Simulation summary

PBE predicts that the (101̄0) surface of iron palladium in R3̄m (slab thickness = 4.7 Å) has a ⟨dNN⟩ of 2.493 Å, a distance between the top and bottom atomic planes of the slab of 3.555 Å and a minimum nearest-neighbour distance of 2.377 Å.
r2SCAN predicts that the (010) surface of Al₂GaP₂As in Imm2 (slab thickness = 9.8 Å) has a ⟨dNN⟩ of 2.361 Å, a distance between the top and bottom atomic planes of the slab of 8.406 Å and a minimum nearest-neighbour distance of 2.319 Å.
r2SCAN predicts that the (010) surface of Al₂GaYN₄ in C2/m (slab thickness = 6.1 Å) has a ⟨dNN⟩ of 1.901 Å, a distance between the top and bottom atomic planes of the slab of 6.155 Å and a minimum nearest-neighbour distance of 1.801 Å.
PBEsol predicts that the (010) surface of Pb₃GeSn₂ in Imm2 (slab thickness = 7.0 Å) has a ⟨dNN⟩ of 2.851 Å, a distance between the top and bottom atomic planes of the slab of 5.509 Å and a minimum nearest-neighbour distance of 2.753 Å.
PBEsol predicts that the (010) surface of Nb₃Ti₂CN₄ in Immm (slab thickness = 8.6 Å) has a ⟨dNN⟩ of 2.103 Å, a distance between the top and bottom atomic planes of the slab of 6.878 Å and a minimum nearest-neighbour distance of 2.000 Å.
PBE gives a (100)-oriented film of MoWGe₂Si₂ (about 8 Å thick, orientation given in the ordered crystal's axes, with vanadium in place of the outermost germanium) a ⟨dNN⟩ of 2.596 Å, a distance between the outermost atomic planes of 6.647 Å and a substituent–host NN distance in the slab of 2.565 Å.
PBE+D3(BJ) gives a sheet of gamma-InSe in R3m (2 layers) a ⟨dNN⟩ of 2.660 Å, a distance between the outermost atomic planes of 13.70 Å and an average spacing between adjacent layers of 8.318 Å.
PBEsol predicts that the (100) surface of VTiGe₂Si₂ in C2 (slab thickness = 6.2 Å) has a ⟨dNN⟩ of 2.509 Å, a distance between the top and bottom atomic planes of the slab of 4.519 Å and a minimum nearest-neighbour distance of 2.408 Å.